Calculated properties

Calculations on the reaction N-H* + SiMe3(NMe2) → N-SiMe3* + HNMe2 (first ligand exchange) on alpha-cristobalite SiO2 (101) with NH2 sites at an areal density of 4.9 per nm² (surface cell area 1.63 nm²) with r2SCAN+rVV10 (remark: the surface is metastable, as it has a lower form) yield a zero-point correction to the activation barrier (from the adsorbed state) of -0.05 eV, a zero-point correction to the transition-state energy (relative to the separated reactants) of -0.04 eV, a zero-point correction to the adsorption energy before reaction of 0.01 eV and a zero-point correction to the reaction energy (from the separated reactants to the separated products) of 0.05 eV.

Calculations on the reaction H* + H* → H2(g) (recombinative desorption) at neighbouring atoms of two dimers in one row (Si-H and Si-H) on otherwise uncovered Si(001)-2×1 surface, one Sb atom buried just below the reacting site (surface cell area 2.36 nm²) with r2SCAN+rVV10 yield a zero-point correction to the activation barrier of -0.09 eV and a zero-point correction to the reaction energy (to the separated products) of -0.16 eV.

With r2SCAN+rVV10, we obtain for the etch step (*Si)2(*SiCl)GeCl + HCl(g) → (*Si)2GeCl2 + *SiHCl (HCl breaking the Ge-Si dimer bond) on Si0.5Ge0.5(100)-(2×1), with one Cl on each dimer atom (at a site where one Ge atom starts bonded to Cl at 2.16, Si at 2.40, Si at 2.41, Si at 2.46 Å, 1.22 nm² cell) (remark: one random arrangement of the alloy) a zero-point correction to the activation barrier (from the adsorbed state) of -0.06 eV, a zero-point correction to the transition-state energy (relative to the separated reactants) of -0.03 eV, a zero-point correction to the adsorption energy before reaction of 0.03 eV and a zero-point correction to the reaction energy (from the separated reactants to the product) of 0.07 eV.

Calculations on the reaction Sn (second layer) + Si (top layer) → Sn (top layer) + Si (second layer) (direct exchange between the top two layers; the two bonded atoms swap places directly, with no adatom or vacancy to help) on H/Si(001)-(2×1) with ε∥ = −3.0% (surface cell area 2.22 nm²) with r2SCAN+rVV10 yield a zero-point correction to the activation barrier of -0.08 eV and a zero-point correction to the reaction energy of -0.03 eV.

Calculations on the etch step CH3Cl(g) → CH3 (on 1 N) + Cl (on 1 Si), with the surface's N-Si parted (CH3Cl breaking its C-Cl bond) on β-Si3N4(10-10) (clean surface) (1.32 nm² supercell) with r2SCAN+rVV10 yield a zero-point correction to the activation barrier (from the adsorbed state) of -0.04 eV, a zero-point correction to the transition-state energy (relative to the separated reactants) of 0.01 eV, a zero-point correction to the adsorption energy before reaction of 0.05 eV and a zero-point correction to the reaction energy (from the separated reactants to the product) of 0.09 eV.

With r2SCAN+rVV10, we obtain for the etch step (*Si)(*SiH)2SiF + HF(g) → (*Si)(*SiH)SiF2 + *SiH2 (HF breaking the Si-Si chain bond) on H-terminated Si(110) (one H per surface Si atom) (1.25 nm² supercell) a zero-point correction to the activation barrier (from the adsorbed state) of -0.14 eV, a zero-point correction to the transition-state energy (relative to the separated reactants) of -0.07 eV, a zero-point correction to the adsorption energy before reaction of 0.06 eV and a zero-point correction to the reaction energy (from the separated reactants to the product) of 0.04 eV.

Calculations on the etch step O3(g) → O (on 2 C) + O2 (near the surface, with no covalent bond to it) (O3 breaking its O-O bond) on free sheet of graphene (surface unit cell of 1.30 nm²) with r2SCAN+rVV10 (remark: its electronic state is in doubt) yield a zero-point correction to the activation barrier (from the adsorbed state) of -0.02 eV, a zero-point correction to the transition-state energy (relative to the separated reactants) of 0.00 eV, a zero-point correction to the adsorption energy before reaction of 0.02 eV and a zero-point correction to the reaction energy (from the separated reactants to the product) of 0.02 eV.

Calculations on the reaction SiH2* → SiH* + H* (further dissociation; following SiH4 → SiH3* + H* and then SiH3* → SiH2* + H*; the grafted Si is bonded to four Mo of the surface) on bare Mo(110) facet (surface cell area 1.12 nm²) with r2SCAN+rVV10 yield a zero-point correction to the activation barrier of -0.05 eV and a zero-point correction to the reaction energy of -0.02 eV.

Calculations on the etch step *ReCl3 + *Cl → ReCl4(g) (the Re is an adatom, and takes Cl from the terrace) on Re(0001) with 3.8 Cl/nm² on the terrace (surface unit cell of 1.05 nm²) with r2SCAN+rVV10 (remark: a structure isn't fully relaxed) yield a zero-point correction to the activation barrier of -0.02 eV.

With r2SCAN+rVV10, we obtain for the reaction CH3* + H* → CH4(g) (recombinative desorption) at two neighbouring top atoms (Ga-CH3 and Ga-H) on otherwise H-covered GaN(0001), with one Sc atom in the nearest like top site that isn't bonded to the site (H on three top atoms in four, 1.05 nm² cell) (remark: the surface rearranged as it relaxed) a zero-point correction to the activation barrier of -0.07 eV and a zero-point correction to the reaction energy (to the separated products) of 0.03 eV.

Calculations on the reaction Cl* + H* → HCl (ligand's removal by adsorbed hydrogen; following HCl → Cl* + H*) on bare Ir(111) facet (surface cell area 1.02 nm²) with r2SCAN+rVV10 yield a zero-point correction to the activation barrier of -0.07 eV and a zero-point correction to the reaction energy (to the separated products) of -0.04 eV.

With r2SCAN+rVV10, we obtain for the reaction MoCl5 → MoCl4* + Cl* (dissociative adsorption) on bare Cu(110) facet (surface cell area 1.08 nm²) a zero-point correction to the activation barrier (from the adsorbed state) of -0.02 eV, a zero-point correction to the transition-state energy (relative to the separated reactants) of 0.00 eV, a zero-point correction to the adsorption energy before reaction of 0.02 eV and a zero-point correction to the reaction energy (from the separated reactants to the product) of 0.00 eV.

Calculations on the reaction GaCl3(g) → GaCl2* + Cl* (dissociative adsorption) at the two atoms of one dimer (bare Ge and bare Ge) on 2×1-reconstructed Ge(001), otherwise Cl-terminated (surface cell area 2.56 nm²) with r2SCAN+rVV10 (remark: the saddle covers only a later part of the step) yield a zero-point correction to the activation barrier (from the start of the path) of 0.00 eV and a zero-point correction to the transition-state energy (relative to the separated reactants) of 0.03 eV.

Calculations on the reaction SiCl4(g) → SiCl3* + Cl* (dissociative adsorption) at two neighbouring top atoms (bare C and bare C) on otherwise H-covered 4H-SiC(000-1) (surface cell area 0.98 nm²) with r2SCAN+rVV10 yield a zero-point correction to the activation barrier (from the adsorbed state) of -0.03 eV, a zero-point correction to the transition-state energy (relative to the separated reactants) of -0.02 eV, a zero-point correction to the adsorption energy before reaction of 0.01 eV and a zero-point correction to the reaction energy (from the separated reactants to the product) of 0.04 eV.

Calculations on the etch step CH2F2(g) → CH2F (on 1 O and 1 Ti) + F (on 1 Ti) (CH2F2 breaking its C-F bond) on bare rutile TiO2(110) (1.15 nm² cell) with r2SCAN+rVV10 (remark: sensitive to the slab's thickness) yield a zero-point correction to the activation barrier (from the adsorbed state) of -0.06 eV, a zero-point correction to the transition-state energy (relative to the separated reactants) of -0.01 eV, a zero-point correction to the adsorption energy before reaction of 0.05 eV and a zero-point correction to the reaction energy (from the separated reactants to the product) of 0.03 eV.

Calculations on the reaction Me* + H* → CH4 (ligand's removal by adsorbed hydrogen; following CH4 → Me* + H*) on bare Ru(0001) facet (surface cell area 1.01 nm²) with r2SCAN+rVV10 yield a zero-point correction to the activation barrier of 0.01 eV and a zero-point correction to the reaction energy (to the separated products) of 0.13 eV.